InGaSe2 (P4_2/m, No. 84) / M06-SX / strong-absorption edge at α = 10 × 10⁴ cm⁻¹: 2.823 eV / reflectivity R(λ = 589 nm): 19.05 % / RI at 589 nm: 2.549 / imaginary part of the refractive index at 589 nm: 0.000 / RI at 193 nm: 1.887 / imaginary part of the refractive index at 193 nm: 1.560
GaCl3 (P-1, No. 2), at 8 GPa / HSE06+D3 / strong-absorption edge at α = 10 × 10⁴ cm⁻¹: 6.016 eV / reflectivity R(λ = 589 nm): 10.37 % / RI at 589 nm: 1.950 / imaginary part of the refractive index at 589 nm: 0.000 / RI at 193 nm: 2.461 / imaginary part of the refractive index at 193 nm: 0.370
Rb3CoH6 (Fm-3m), +2.4% biaxial strain in the (111) plane / HSE06 hybrid DFT / strong-absorption edge at α = 10 × 10⁴ cm⁻¹: 5.192 eV / reflectivity R(λ = 589 nm): 8.132 % / RI at 589 nm: 1.798 / imaginary part of the refractive index at 589 nm: 0.000 / RI at 193 nm: 1.952 / imaginary part of the refractive index at 193 nm: 1.186
8H-SiC, +1.8% shear strain between [11-20] and [1-100] / GW (G0W0 from HSE06) / strong-absorption edge at α = 10 × 10⁴ cm⁻¹: 5.750 eV / reflectivity R(λ = 589 nm): 18.79 % / RI at 589 nm: 2.530 / imaginary part of the refractive index at 589 nm: 0.000 / RI at 193 nm: 3.668 / imaginary part of the refractive index at 193 nm: 0.478 [lab value: unstrained SiC (phase not stated): refractive index 2.654]
Rb2Ag2ZrSe4 (C222, No. 21), at 4 GPa / r2SCAN meta-GGA / strong-absorption edge at α = 10 × 10⁴ cm⁻¹: 2.821 eV / reflectivity R(λ = 589 nm): 21.90 % / RI at 589 nm: 2.760 / imaginary part of the refractive index at 589 nm: 0.002 / RI at 193 nm: 1.924 / imaginary part of the refractive index at 193 nm: 1.184
Y2Ga4ScAlN8 (Amm2, No. 38), -3% uniaxial strain along [001], other dimensions held / DFT (PBEsol) / strong-absorption edge at α = 10 × 10⁴ cm⁻¹: 3.192 eV / reflectivity R(λ = 589 nm): 23.86 % / RI at 589 nm: 2.909 / imaginary part of the refractive index at 589 nm: 0.049 / RI at 193 nm: 2.111 / imaginary part of the refractive index at 193 nm: 1.968
CdNb2O6 (C2/m), -1.2% biaxial strain in the (001) plane / HSE06 hybrid DFT / strong-absorption edge at α = 10 × 10⁴ cm⁻¹: 5.534 eV / reflectivity R(λ = 589 nm): 12.83 % / RI at 589 nm: 2.116 / imaginary part of the refractive index at 589 nm: 0.000 / RI at 193 nm: 2.909 / imaginary part of the refractive index at 193 nm: 1.277
In4S2Se3Te (Pm), at 4.5 GPa / r2SCAN+D3(BJ) / strong-absorption edge at α = 10 × 10⁴ cm⁻¹: 2.071 eV / reflectivity R(λ = 589 nm): 32.00 % / RI at 589 nm: 3.532 / imaginary part of the refractive index at 589 nm: 0.486 / RI at 193 nm: 1.914 / imaginary part of the refractive index at 193 nm: 2.184
BaSrAgSb (F-43m, No. 216), on the lattice of BaSrAgBi / DFT (PBEsol) / strong-absorption edge at α = 10 × 10⁴ cm⁻¹: 0.568 eV / reflectivity R(λ = 589 nm): 44.51 % / RI at 589 nm: 4.215 / imaginary part of the refractive index at 589 nm: 1.786 / RI at 193 nm: 0.852 / imaginary part of the refractive index at 193 nm: 1.485
LaF3 (P63/mmc), +1% uniaxial strain along [0001] / GW (G0W0 from PBEsol) / strong-absorption edge at α = 10 × 10⁴ cm⁻¹: 11.04 eV / reflectivity R(λ = 589 nm): 5.053 % / RI at 589 nm: 1.580 / imaginary part of the refractive index at 589 nm: 0.000 / RI at 193 nm: 1.655 / imaginary part of the refractive index at 193 nm: 0.000 [lab value: unstrained LaF3 (P-3c1): refractive index 1.6 (approximate)]
high-pressure clinoenstatite (MgSiO3) (C2/c, No. 15), +2% biaxial strain in the (100) plane / DFT (PBEsol) (remark: doubtful) / strong-absorption edge at α = 10 × 10⁴ cm⁻¹: 6.213 eV
AgGa2PSe2 (I-4m2) / TASK / strong-absorption edge at α = 10 × 10⁴ cm⁻¹: 2.930 eV / reflectivity R(λ = 589 nm): 23.31 % / RI at 589 nm: 2.860 / imaginary part of the refractive index at 589 nm: 0.132 / RI at 193 nm: 2.344 / imaginary part of the refractive index at 193 nm: 1.763